DFT results

orthorhombic W₃VCN (#44) by r2SCAN => mean atomic volume 11.8 Å³ per atom